Simulation summary

KHP2O6 [P1] was studied in r²SCAN, where its enthalpy of formation equals -2.2 eV/atom. monoclinic Cr$_{2}$KO$_{4}$ [P2$_{1}$/m] was studied in PBE, where its enthalpy of formation equals -2.0 eV/atom. rhombohedral VAg$_{3}$O$_{4}$ [R$\bar{3}$] was studied in r²SCAN, where its enthalpy of formation equals -1.2 eV/atom. Within r²SCAN, hexagonal MnRb$_{4}$Se$_{3}$ [P6$_{3}$/mmc] is found to have an enthalpy of formation of -1.1 eV/atom. monoclinic FeNiAg$_{2}$O$_{4}$ [C2/m] was studied in r²SCAN+U, where its enthalpy of formation equals -1.0 eV/atom. Within HSEsol, tetragonal BaK$_{2}$SbH [P4/mbm] is found to have an enthalpy of formation of -0.7 eV/atom. CsScTe2 [I-42d] was studied in r²SCANh, where its enthalpy of formation equals -1.4 eV/atom. LuNi2B2 [I4/mmm] (no spin) was studied in r²SCAN, where its enthalpy of formation equals -0.5 eV/atom. tetragonal PdAgKF$_{6}$ [I$\bar{4}$] was studied in r²SCAN+rVV10, where its enthalpy of formation equals -1.9 eV/atom. Within r²SCAN+rVV10, monoclinic CrAlF$_{5}$ [C2/c] is found to have an enthalpy of formation of -3.4 eV/atom. EuIrSi3 [I4mm] was studied in r²SCAN, where its enthalpy of formation equals -0.8 eV/atom. Within r²SCAN, Zr3Ni2Be4 [C2/m] is found to have an enthalpy of formation of -0.3 eV/atom. Within PBE, tetragonal ULi$_{6}$N$_{4}$ [P$\bar{4}$2m] (NM calculation) is found to have an enthalpy of formation of -0.5 eV/atom. tetragonal MgPb$_{2}$Br$_{2}$F$_{4}$ [P4mm] was studied in r²SCAN+rVV10, where its enthalpy of formation equals -2.4 eV/atom. monoclinic AgCsSiCl$_{6}$ [P2$_{1}$] was studied in r²SCAN+rVV10, where its enthalpy of formation equals -1.5 eV/atom. RbFe2Cl7 [P21] was studied in PBE, where its enthalpy of formation equals -1.1 eV/atom. rhombohedral InLuF$_{6}$ [R$\bar{3}$] was studied in r²SCAN+U, where its enthalpy of formation equals -3.6 eV/atom. Within r²SCAN, CsCl-type PtZr is found to have an enthalpy of formation of -1.0 eV/atom. Measurements on PtZr (Cmcm) find a formation enthalpy of -190 kJ/mol, or -0.99 eV/atom. monoclinic Cs$_{2}$GeS$_{3}$ [C2/m] was studied in r²SCAN+rVV10, where its enthalpy of formation equals -1.2 eV/atom. Within r²SCAN+U, monoclinic FeLiF$_{4}$ [P2$_{1}$/c] is found to have an enthalpy of formation of -2.8 eV/atom. cubic Pt$_{2}$Ge [Fm$\bar{3}$m] was studied in PBE, where its enthalpy of formation equals -0.4 eV/atom. cubic Cr$_{4}$GaCuO$_{8}$ [F$\bar{4}$3m] was studied in r²SCAN+U, where its enthalpy of formation equals -2.1 eV/atom. orthorhombic HfCs$_{2}$P$_{2}$ [Ibam] was studied in PBE, where its enthalpy of formation equals -0.7 eV/atom. hexagonal FeMn$_{3}$Nb$_{2}$ [P6$_{3}$/mmc] was studied in r²SCAN, where its enthalpy of formation equals 0.0 eV/atom.